Within r2SCAN meta-GGA, Al substituting for Ge (Al_Ge) in SrLaAuGe [F-43m] (1 in 8) is found to have a lattice parameter a of 7.596 Å, an average distance from the impurity site to the 8 nearest atoms of 3.361 Å and a change in average atomic volume of 0.486 %.
Within r2SCAN meta-GGA, Zr substituting for Hf (Zr_Hf) in HfNi6Sb [P4/mmm] (1 in 4) is found to have a lattice parameter a of 3.705 Å, a length of lattice vector c of 7.346 Å, an average distance from the impurity site to the 12 nearest atoms of 2.622 Å and a change in average atomic volume of 0.227 %.
S substituting for N (S_N) (site 1 of 3) in Zr7C2N5 [P-1] (1 in 10) was studied in r2SCAN meta-GGA, where its lattice parameter a equals 3.304 Å, its b-axis lattice constant equals 5.729 Å, its length of lattice vector c equals 9.912 Å, its average distance from the impurity site to the 6 nearest atoms equals 2.506 Å and its change in average atomic volume equals 3.336 %.
Within r2SCAN meta-GGA, Ga substituting for Sn (Ga_Sn) (site 4 of 6) in AuCuInSn3 [P3m1] (1 in 18) is found to have a lattice parameter a of 4.402 Å, a length of lattice vector c of 16.54 Å, an average distance from the impurity site to the 3 nearest atoms of 2.604 Å and a change in average atomic volume of -1.153 %.
Mg substituting for Zn (Mg_Zn) (site 2 of 3) in La2Zn4Al3Si [C222] (1 in 12) was studied in r2SCAN meta-GGA, where its lattice parameter a equals 6.102 Å, its b-axis lattice constant equals 6.136 Å, its length of lattice vector c equals 10.62 Å, its average distance from the impurity site to the 4 nearest atoms equals 2.684 Å and its change in average atomic volume equals 1.553 %.
Within r2SCAN meta-GGA, Zn substituting for Ti (Zn_Ti) (3-fold site) in Ti8C5 [R-3m] (1 in 16) is found to have a lattice parameter a of 6.120 Å, a length of lattice vector c of 14.80 Å, an average distance from the impurity site to the 3 nearest atoms of 2.266 Å and a change in average atomic volume of -0.408 %.
Within HSE06 hybrid DFT, Nb substituting for Sr (Nb_Sr) in SrAl4O7 [C2/c] (1 in 4) is found to have a lattice parameter a of 12.90 Å, a b-axis lattice constant of 9.009 Å, a length of lattice vector c of 5.517 Å, an average distance from the impurity site to the 7 nearest atoms of 2.635 Å and a change in average atomic volume of -1.843 %.
Within r2SCAN meta-GGA, W substituting for Zr (W_Zr) in ZrAgZn2 [P4/mmm] (1 in 8) is found to have a lattice parameter a of 3.034 Å, a length of lattice vector c of 7.228 Å, an average distance from the impurity site to the 14 nearest atoms of 2.985 Å and a change in average atomic volume of -1.508 %.
Tl2PdClBr3 [Amm2] was studied in HSE06 hybrid DFT, where its lattice parameter a equals 4.401 Å, its b-axis lattice constant equals 10.41 Å, its length of lattice vector c equals 10.76 Å, its D_calc equals 5.323 g/cm3, its average nearest-neighbor distance equals 2.672 Å and its separation of the closest pair of atoms equals 2.320 Å.
Na substituting for Ga (Na_Ga) in chalcopyrite CuGaSe2 (1 in 10) was studied in r2SCAN meta-GGA, where its lattice parameter a equals 5.615 Å, its length of lattice vector c equals 11.23 Å, its average distance from the impurity site to the 4 nearest atoms equals 2.687 Å and its change in average atomic volume equals 1.469 %.
Within r2SCAN meta-GGA, Zn substituting for Si (Zn_Si) (5-fold site) in YIr2Si2 [P4/nmm] (25% Zn) is found to have a lattice parameter a of 4.182 Å, a length of lattice vector c of 9.735 Å, an average distance from the impurity site to the 5 nearest atoms of 2.510 Å and a change in average atomic volume of 2.478 %.
Within r2SCAN meta-GGA, P substituting for Sb (P_Sb) (site 3 of 4) in In5GaSb6 [Pmm2] (1 in 12) is found to have a lattice parameter a of 4.547 Å, a b-axis lattice constant of 13.65 Å, a length of lattice vector c of 6.424 Å, an average distance from the impurity site to the 4 nearest atoms of 2.605 Å and a change in average atomic volume of -2.558 %.